Relaxed structures from a DFT study of the step O-H* + HfCl4 → O-HfCl3* + HCl on AlN(10-10), with one OH on each top Al and one H on each top N

They can include metastable forms, forms that only their symmetry keeps from distorting, and reference structures, such as a clean host or a free molecule. Many lattices were held, and may come from another functional. Learned potentials proposed many of the starting structures, and made any amorphous part.

A slab (48 Al, 24 H, 48 N and 12 O atoms), relaxed in HSE06-D3(BJ) with the first 66 atoms held:
132
Lattice="10.556 0 0 -4.6852 8.7729 0 0 0 23" pbc="T T F"
H 3.759 1.331 4.75
H 6.495 2.793 4.751
H -1.322 4.256 4.75
H 1.415 5.717 4.751
H 4.154 7.18 4.75
H -3.665 8.642 4.751
O 1.744 0.235 5.271
O 4.482 1.697 5.271
O 7.219 3.159 5.271
O -0.599 4.622 5.271
O 2.139 6.083 5.271
O 4.877 7.546 5.271
H 8.129 1.276 6.045
H 0.311 2.738 6.045
H 3.049 4.2 6.045
H 5.787 5.662 6.045
H -2.032 7.125 6.045
H 0.706 8.587 6.045
Al 1.382 0.71 6.9
Al 4.12 2.172 6.9
Al 6.857 3.634 6.9
Al -0.961 5.096 6.9
Al 1.777 6.558 6.9
Al 4.515 8.021 6.9
N 8.305 0.917 6.991
N 0.487 2.38 6.991
N 3.225 3.842 6.991
N 5.963 5.304 6.991
N -1.856 6.766 6.991
N 0.882 8.228 6.991
Al 6.636 0.75 7.838
N 3.014 0.944 7.822
Al -1.182 2.212 7.838
N 5.751 2.406 7.822
Al 1.556 3.675 7.838
N 8.489 3.868 7.822
Al 4.293 5.137 7.838
N 0.671 5.33 7.822
Al -3.525 6.599 7.838
N 3.409 6.792 7.822
Al -0.787 8.061 7.838
N -4.409 8.254 7.822
Al 0 -0.001 9.611
N 6.924 0.212 9.618
Al 2.738 1.462 9.611
N -0.894 1.675 9.618
Al 5.475 2.924 9.611
N 1.844 3.137 9.618
Al -2.343 4.386 9.611
N 4.582 4.599 9.618
Al 0.395 5.848 9.611
N -3.237 6.061 9.618
Al 3.133 7.31 9.611
N -0.499 7.523 9.618
Al 5.278 0.001 10.518
N 1.645 0.212 10.512
Al 8.015 1.463 10.518
N 4.383 1.675 10.512
Al 0.197 2.925 10.518
N 7.121 3.137 10.512
Al 2.935 4.387 10.518
N -0.697 4.599 10.512
Al 5.673 5.849 10.518
N 2.041 6.061 10.512
Al -2.145 7.311 10.518
N 4.778 7.523 10.512
Al 1.367 0.734 12.286
N 8.294 0.942 12.294
Al 4.105 2.196 12.286
N 0.476 2.404 12.294
Al 6.843 3.658 12.286
N 3.213 3.866 12.294
Al -0.976 5.12 12.286
N 5.951 5.329 12.294
Al 1.762 6.582 12.286
N -1.867 6.791 12.294
Al 4.5 8.045 12.286
N 0.871 8.253 12.294
Al 6.646 0.734 13.179
N 3.015 0.942 13.171
Al -1.172 2.196 13.178
N 5.753 2.404 13.171
Al 1.566 3.658 13.179
N -2.065 3.867 13.171
Al 4.303 5.12 13.179
N 0.672 5.329 13.171
Al -3.515 6.582 13.179
N 3.41 6.791 13.171
Al -0.777 8.044 13.179
N -4.408 8.253 13.171
Al -0.011 0.022 14.94
Al 2.727 1.484 14.94
Al 5.464 2.946 14.94
Al -2.354 4.408 14.94
Al 0.384 5.871 14.94
Al 3.122 7.333 14.94
N 6.925 0.213 14.957
N -0.894 1.676 14.956
N 1.844 3.138 14.957
N 4.582 4.6 14.956
N -3.236 6.062 14.956
N -0.499 7.524 14.957
N 1.659 0.19 15.781
N 4.397 1.651 15.782
N 7.135 3.114 15.781
N -0.683 4.576 15.782
N 2.055 6.038 15.782
N 4.792 7.5 15.781
Al 8.025 1.443 15.867
Al 0.206 2.905 15.867
Al 2.945 4.367 15.868
Al 5.682 5.829 15.867
Al -2.136 7.291 15.867
Al 0.602 8.753 15.868
H 1.461 0.533 16.726
H 4.199 1.995 16.726
H 6.937 3.457 16.726
H -0.882 4.92 16.726
H 1.856 6.382 16.726
H 4.594 7.844 16.726
O 8.226 0.883 17.496
O 0.405 2.345 17.496
O 3.145 3.808 17.497
O 5.882 5.27 17.496
O -1.937 6.732 17.496
O 0.802 8.194 17.497
H 8.936 1.285 18.004
H 1.115 2.746 18.005
H 3.856 4.208 18.004
H 6.593 5.67 18.004
H -1.226 7.133 18.004
H 1.511 8.595 18.006

A slab (48 Al, 3 Cl, 23 H, 1 Hf, 48 N and 12 O atoms), relaxed in r2SCAN+rVV10 with the first 66 atoms held:
135
Lattice="10.556 0 0 -4.6852 8.7729 0 0 0 26" pbc="T T F"
H 3.759 1.331 4.75
H 6.495 2.793 4.751
H -1.322 4.256 4.75
H 1.415 5.717 4.751
H 4.154 7.18 4.75
H -3.665 8.642 4.751
O 1.744 0.235 5.271
O 4.482 1.697 5.271
O 7.219 3.159 5.271
O -0.599 4.622 5.271
O 2.139 6.083 5.271
O 4.877 7.546 5.271
H 8.129 1.276 6.045
H 0.311 2.738 6.045
H 3.049 4.2 6.045
H 5.787 5.662 6.045
H -2.032 7.125 6.045
H 0.706 8.587 6.045
Al 1.382 0.71 6.9
Al 4.12 2.172 6.9
Al 6.857 3.634 6.9
Al -0.961 5.096 6.9
Al 1.777 6.558 6.9
Al 4.515 8.021 6.9
N 8.305 0.917 6.991
N 0.487 2.38 6.991
N 3.225 3.842 6.991
N 5.963 5.304 6.991
N -1.856 6.766 6.991
N 0.882 8.228 6.991
Al 6.636 0.75 7.838
N 3.014 0.944 7.822
Al -1.182 2.212 7.838
N 5.751 2.406 7.822
Al 1.556 3.675 7.838
N 8.489 3.868 7.822
Al 4.293 5.137 7.838
N 0.671 5.33 7.822
Al -3.525 6.599 7.838
N 3.409 6.792 7.822
Al -0.787 8.061 7.838
N -4.409 8.254 7.822
Al 0 -0.001 9.611
N 6.924 0.212 9.618
Al 2.738 1.462 9.611
N -0.894 1.675 9.618
Al 5.475 2.924 9.611
N 1.844 3.137 9.618
Al -2.343 4.386 9.611
N 4.582 4.599 9.618
Al 0.395 5.848 9.611
N -3.237 6.061 9.618
Al 3.133 7.31 9.611
N -0.499 7.523 9.618
Al 5.278 0.001 10.518
N 1.645 0.212 10.512
Al 8.015 1.463 10.518
N 4.383 1.675 10.512
Al 0.197 2.925 10.518
N 7.121 3.137 10.512
Al 2.935 4.387 10.518
N -0.697 4.599 10.512
Al 5.673 5.849 10.518
N 2.041 6.061 10.512
Al -2.145 7.311 10.518
N 4.778 7.523 10.512
Al 1.366 0.731 12.301
N 8.293 0.943 12.306
Al 4.106 2.196 12.301
N 0.471 2.404 12.306
Al 6.844 3.656 12.303
N 3.213 3.869 12.307
Al -0.974 5.117 12.302
N 5.951 5.33 12.308
Al 1.765 6.579 12.302
N -1.869 6.791 12.305
Al 4.501 8.042 12.302
N 0.874 8.254 12.301
Al 6.648 0.732 13.201
N 3.014 0.943 13.195
Al 9.382 2.193 13.209
N 5.753 2.406 13.203
Al 1.564 3.655 13.203
N -2.066 3.869 13.205
Al 4.305 5.118 13.21
N 0.673 5.329 13.199
Al -3.515 6.58 13.207
N 3.409 6.792 13.204
Al -0.774 8.044 13.19
N 6.146 8.254 13.203
Al 10.54 0.024 14.983
N 6.92 0.208 14.987
Al 2.721 1.49 14.974
N 9.647 1.673 14.998
Al 5.463 2.949 14.985
N 1.834 3.137 14.984
Al -2.352 4.406 14.988
N 4.586 4.605 14.996
Al 0.393 5.862 14.98
N -3.23 6.065 14.999
Al 3.125 7.326 14.987
N -0.486 7.523 14.969
N 1.658 0.192 15.816
N 4.392 1.65 15.818
N 7.134 3.114 15.833
N -0.68 4.576 15.83
N 2.059 6.034 15.834
N 4.795 7.5 15.833
Al 8.013 1.44 15.916
Al 0.206 2.896 15.923
Al 2.945 4.355 15.915
Al 5.686 5.83 15.929
Al -2.125 7.309 15.877
Al 0.591 8.766 15.867
H 1.474 0.54 16.768
H 4.184 1.981 16.773
H 6.926 3.462 16.779
H -0.839 4.888 16.795
H 1.883 6.296 16.813
H 4.591 7.839 16.782
O 8.066 0.795 17.533
O 0.326 2.276 17.529
O 3.091 3.706 17.499
O 5.881 5.24 17.539
O -1.713 6.926 17.512
O 0.829 8.293 17.561
H 1.663 8.663 17.917
H 0.975 2.657 18.132
H 8.682 1.176 18.168
H 3.643 4.104 18.177
H 6.407 5.656 18.226
Hf -0.668 7.425 19.01
Cl 1.119 5.856 19.311
Cl 3.635 0.939 19.528
Cl -2.065 6.506 20.674

A slab (48 Al, 3 Cl, 23 H, 1 Hf, 48 N and 12 O atoms), relaxed in rev-vdW-DF2 with the first 66 atoms held:
135
Lattice="10.556 0 0 -4.6852 8.7729 0 0 0 26" pbc="T T F"
H 3.759 1.331 4.75
H 6.495 2.793 4.751
H -1.322 4.256 4.75
H 1.415 5.717 4.751
H 4.154 7.18 4.75
H -3.665 8.642 4.751
O 1.744 0.235 5.271
O 4.482 1.697 5.271
O 7.219 3.159 5.271
O -0.599 4.622 5.271
O 2.139 6.083 5.271
O 4.877 7.546 5.271
H 8.129 1.276 6.045
H 0.311 2.738 6.045
H 3.049 4.2 6.045
H 5.787 5.662 6.045
H -2.032 7.125 6.045
H 0.706 8.587 6.045
Al 1.382 0.71 6.9
Al 4.12 2.172 6.9
Al 6.857 3.634 6.9
Al -0.961 5.096 6.9
Al 1.777 6.558 6.9
Al 4.515 8.021 6.9
N 8.305 0.917 6.991
N 0.487 2.38 6.991
N 3.225 3.842 6.991
N 5.963 5.304 6.991
N -1.856 6.766 6.991
N 0.882 8.228 6.991
Al 6.636 0.75 7.838
N 3.014 0.944 7.822
Al -1.182 2.212 7.838
N 5.751 2.406 7.822
Al 1.556 3.675 7.838
N 8.489 3.868 7.822
Al 4.293 5.137 7.838
N 0.671 5.33 7.822
Al -3.525 6.599 7.838
N 3.409 6.792 7.822
Al -0.787 8.061 7.838
N -4.409 8.254 7.822
Al 0 -0.001 9.611
N 6.924 0.212 9.618
Al 2.738 1.462 9.611
N -0.894 1.675 9.618
Al 5.475 2.924 9.611
N 1.844 3.137 9.618
Al -2.343 4.386 9.611
N 4.582 4.599 9.618
Al 0.395 5.848 9.611
N -3.237 6.061 9.618
Al 3.133 7.31 9.611
N -0.499 7.523 9.618
Al 5.278 0.001 10.518
N 1.645 0.212 10.512
Al 8.015 1.463 10.518
N 4.383 1.675 10.512
Al 0.197 2.925 10.518
N 7.121 3.137 10.512
Al 2.935 4.387 10.518
N -0.697 4.599 10.512
Al 5.673 5.849 10.518
N 2.041 6.061 10.512
Al -2.145 7.311 10.518
N 4.778 7.523 10.512
Al 1.367 0.729 12.315
N 8.293 0.945 12.319
Al 4.108 2.193 12.315
N 0.47 2.406 12.319
Al 6.846 3.655 12.317
N 3.212 3.871 12.32
Al -0.973 5.115 12.317
N 5.95 5.333 12.321
Al 1.767 6.577 12.316
N -1.87 6.792 12.318
Al 4.502 8.039 12.317
N 0.873 8.256 12.313
Al 6.65 0.729 13.228
N 3.014 0.944 13.223
Al 9.384 2.19 13.239
N 5.752 2.407 13.23
Al 1.566 3.651 13.232
N -2.067 3.871 13.236
Al 4.307 5.115 13.238
N 0.672 5.33 13.228
Al -3.512 6.576 13.238
N 3.408 6.793 13.233
Al -0.772 8.041 13.217
N 6.145 8.255 13.233
Al 10.542 0.02 15.023
N 6.921 0.212 15.026
Al 2.724 1.486 15.012
N 9.646 1.676 15.04
Al 5.465 2.945 15.022
N 1.833 3.14 15.025
Al -2.35 4.403 15.029
N 4.586 4.608 15.036
Al 0.395 5.859 15.02
N -3.231 6.069 15.043
Al 3.127 7.323 15.026
N -0.487 7.526 15.009
N 1.656 0.194 15.876
N 4.391 1.652 15.874
N 7.132 3.116 15.893
N -0.681 4.578 15.892
N 2.059 6.035 15.893
Al -2.122 7.309 15.939
N 4.793 7.502 15.894
Al 0.593 8.764 15.925
Al 8.014 1.439 15.974
Al 0.207 2.893 15.983
Al 2.948 4.352 15.971
Al 5.688 5.828 15.99
H 1.459 0.56 16.83
H 4.174 2.002 16.832
H 6.914 3.481 16.842
H 4.578 7.859 16.844
H -0.85 4.91 16.858
H 1.876 6.315 16.875
O 8.072 0.776 17.602
O 0.329 2.254 17.598
O 3.1 3.684 17.564
O 5.884 5.213 17.608
O -1.696 6.92 17.583
O 0.852 8.282 17.626
H 1.697 8.666 17.979
H 8.695 1.167 18.241
H 0.982 2.648 18.206
H 3.668 4.096 18.237
H 6.401 5.649 18.305
Hf -0.648 7.413 19.099
Cl 1.149 5.851 19.413
Cl 3.709 0.931 19.659
Cl -2.063 6.494 20.756

A slab (48 Al, 3 Cl, 23 H, 1 Hf, 48 N and 12 O atoms), relaxed in PBEsol with the first 66 atoms held:
135
Lattice="10.556 0 0 -4.6852 8.7729 0 0 0 26" pbc="T T F"
H 3.759 1.331 4.75
H 6.495 2.793 4.751
H -1.322 4.256 4.75
H 1.415 5.717 4.751
H 4.154 7.18 4.75
H -3.665 8.642 4.751
O 1.744 0.235 5.271
O 4.482 1.697 5.271
O 7.219 3.159 5.271
O -0.599 4.622 5.271
O 2.139 6.083 5.271
O 4.877 7.546 5.271
H 8.129 1.276 6.045
H 0.311 2.738 6.045
H 3.049 4.2 6.045
H 5.787 5.662 6.045
H -2.032 7.125 6.045
H 0.706 8.587 6.045
Al 1.382 0.71 6.9
Al 4.12 2.172 6.9
Al 6.857 3.634 6.9
Al -0.961 5.096 6.9
Al 1.777 6.558 6.9
Al 4.515 8.021 6.9
N 8.305 0.917 6.991
N 0.487 2.38 6.991
N 3.225 3.842 6.991
N 5.963 5.304 6.991
N -1.856 6.766 6.991
N 0.882 8.228 6.991
Al 6.636 0.75 7.838
N 3.014 0.944 7.822
Al -1.182 2.212 7.838
N 5.751 2.406 7.822
Al 1.556 3.675 7.838
N 8.489 3.868 7.822
Al 4.293 5.137 7.838
N 0.671 5.33 7.822
Al -3.525 6.599 7.838
N 3.409 6.792 7.822
Al -0.787 8.061 7.838
N -4.409 8.254 7.822
Al 0 -0.001 9.611
N 6.924 0.212 9.618
Al 2.738 1.462 9.611
N -0.894 1.675 9.618
Al 5.475 2.924 9.611
N 1.844 3.137 9.618
Al -2.343 4.386 9.611
N 4.582 4.599 9.618
Al 0.395 5.848 9.611
N -3.237 6.061 9.618
Al 3.133 7.31 9.611
N -0.499 7.523 9.618
Al 5.278 0.001 10.518
N 1.645 0.212 10.512
Al 8.015 1.463 10.518
N 4.383 1.675 10.512
Al 0.197 2.925 10.518
N 7.121 3.137 10.512
Al 2.935 4.387 10.518
N -0.697 4.599 10.512
Al 5.673 5.849 10.518
N 2.041 6.061 10.512
Al -2.145 7.311 10.518
N 4.778 7.523 10.512
Al 1.366 0.729 12.308
N 8.294 0.945 12.313
Al 4.108 2.193 12.308
N 0.469 2.405 12.314
Al 6.846 3.655 12.311
N 3.213 3.87 12.313
Al -0.973 5.116 12.311
N 5.953 5.333 12.317
Al 1.766 6.577 12.309
N -1.87 6.791 12.313
Al 4.502 8.039 12.311
N 0.873 8.255 12.307
Al 6.65 0.729 13.215
N 3.014 0.942 13.207
Al 9.383 2.191 13.228
N 5.754 2.406 13.215
Al 1.566 3.653 13.216
N -2.066 3.871 13.225
Al 4.307 5.117 13.224
N 0.672 5.331 13.216
Al -3.51 6.578 13.231
N 3.408 6.792 13.222
Al -0.771 8.041 13.206
N 6.145 8.253 13.22
Al 10.542 0.018 15.006
N 6.92 0.211 15.007
Al 2.722 1.484 14.99
N 9.644 1.674 15.026
Al 5.465 2.945 15.001
N 1.833 3.139 15.002
Al -2.35 4.404 15.014
N 4.588 4.608 15.016
Al 0.397 5.859 15.005
N -3.227 6.073 15.036
Al 3.124 7.321 15.011
N -0.484 7.526 14.993
N 4.388 1.655 15.848
N 1.654 0.197 15.855
Al 8.009 1.44 15.947
N 7.131 3.118 15.875
Al 2.949 4.348 15.942
N -0.68 4.577 15.873
N 2.06 6.03 15.876
Al -2.116 7.317 15.928
N 4.792 7.502 15.876
Al 0.592 8.77 15.901
Al 0.21 2.894 15.953
Al 5.686 5.828 15.964
H 1.442 0.593 16.797
H 4.158 2.029 16.798
H 6.894 3.506 16.814
H -0.846 4.921 16.838
H 4.563 7.875 16.82
H 1.874 6.305 16.864
O 3.121 3.654 17.522
O 8.056 0.75 17.564
O 0.378 2.243 17.555
O 5.883 5.184 17.567
O -1.654 6.956 17.567
O 0.886 8.308 17.596
H 1.754 8.697 17.906
H 1.05 2.654 18.133
H 8.65 1.145 18.227
H 3.705 4.07 18.179
H 6.399 5.615 18.268
Hf -0.562 7.414 19.059
Cl 1.234 5.858 19.311
Cl 3.845 0.881 19.755
Cl -1.903 6.438 20.727

A slab (48 Al, 3 Cl, 23 H, 1 Hf, 48 N and 12 O atoms), relaxed in HSE06-D3(BJ) with the first 66 atoms held:
135
Lattice="10.556 0 0 -4.6852 8.7729 0 0 0 26" pbc="T T F"
H 3.759 1.331 4.75
H 6.495 2.793 4.751
H -1.322 4.256 4.75
H 1.415 5.717 4.751
H 4.154 7.18 4.75
H -3.665 8.642 4.751
O 1.744 0.235 5.271
O 4.482 1.697 5.271
O 7.219 3.159 5.271
O -0.599 4.622 5.271
O 2.139 6.083 5.271
O 4.877 7.546 5.271
H 8.129 1.276 6.045
H 0.311 2.738 6.045
H 3.049 4.2 6.045
H 5.787 5.662 6.045
H -2.032 7.125 6.045
H 0.706 8.587 6.045
Al 1.382 0.71 6.9
Al 4.12 2.172 6.9
Al 6.857 3.634 6.9
Al -0.961 5.096 6.9
Al 1.777 6.558 6.9
Al 4.515 8.021 6.9
N 8.305 0.917 6.991
N 0.487 2.38 6.991
N 3.225 3.842 6.991
N 5.963 5.304 6.991
N -1.856 6.766 6.991
N 0.882 8.228 6.991
Al 6.636 0.75 7.838
N 3.014 0.944 7.822
Al -1.182 2.212 7.838
N 5.751 2.406 7.822
Al 1.556 3.675 7.838
N 8.489 3.868 7.822
Al 4.293 5.137 7.838
N 0.671 5.33 7.822
Al -3.525 6.599 7.838
N 3.409 6.792 7.822
Al -0.787 8.061 7.838
N -4.409 8.254 7.822
Al 0 -0.001 9.611
N 6.924 0.212 9.618
Al 2.738 1.462 9.611
N -0.894 1.675 9.618
Al 5.475 2.924 9.611
N 1.844 3.137 9.618
Al -2.343 4.386 9.611
N 4.582 4.599 9.618
Al 0.395 5.848 9.611
N -3.237 6.061 9.618
Al 3.133 7.31 9.611
N -0.499 7.523 9.618
Al 5.278 0.001 10.518
N 1.645 0.212 10.512
Al 8.015 1.463 10.518
N 4.383 1.675 10.512
Al 0.197 2.925 10.518
N 7.121 3.137 10.512
Al 2.935 4.387 10.518
N -0.697 4.599 10.512
Al 5.673 5.849 10.518
N 2.041 6.061 10.512
Al -2.145 7.311 10.518
N 4.778 7.523 10.512
Al 1.364 0.733 12.287
N 8.295 0.942 12.293
Al 4.105 2.198 12.287
N 0.471 2.403 12.294
Al 6.843 3.659 12.289
N 3.214 3.868 12.294
Al -0.976 5.119 12.288
N 5.952 5.329 12.295
Al 1.764 6.582 12.287
N -1.869 6.789 12.292
Al 4.5 8.043 12.288
N 0.874 8.253 12.287
Al 6.647 0.735 13.172
N 3.014 0.942 13.167
Al 9.38 2.196 13.183
N 5.754 2.405 13.175
Al 1.562 3.657 13.176
N -2.066 3.869 13.18
Al 4.304 5.121 13.183
N 0.673 5.329 13.171
Al 7.04 6.582 13.182
N 3.41 6.791 13.177
Al -0.775 8.046 13.16
N 6.146 8.252 13.177
Al 10.539 0.025 14.947
N 6.922 0.208 14.948
Al 2.72 1.492 14.935
Al 5.463 2.951 14.946
N 1.834 3.136 14.947
Al 0.393 5.863 14.942
N -0.485 7.523 14.928
N 9.646 1.672 14.963
Al -2.352 4.407 14.953
N 4.587 4.605 14.958
N -3.23 6.065 14.966
Al 3.124 7.326 14.95
N 1.657 0.194 15.773
N 4.391 1.652 15.772
N 7.133 3.115 15.793
N -0.68 4.576 15.789
N 2.059 6.033 15.791
Al -2.124 7.313 15.828
N 4.794 7.501 15.794
Al 0.59 8.77 15.812
Al 8.011 1.442 15.869
Al 0.206 2.896 15.877
Al 2.946 4.355 15.866
Al 5.686 5.83 15.884
H 1.475 0.538 16.723
H 4.186 1.978 16.725
H 6.925 3.46 16.737
H 4.591 7.836 16.74
H -0.837 4.887 16.751
H 1.886 6.29 16.768
O 3.1 3.711 17.448
O 8.063 0.797 17.484
O 0.332 2.278 17.479
O 5.882 5.24 17.49
O -1.705 6.941 17.459
O 0.836 8.301 17.502
H 1.669 8.672 17.852
H 8.68 1.176 18.115
H 0.978 2.664 18.077
H 3.674 4.104 18.106
H 6.409 5.659 18.171
Hf -0.657 7.433 18.944
Cl 1.12 5.861 19.242
Cl 3.672 0.941 19.484
Cl -2.053 6.518 20.606
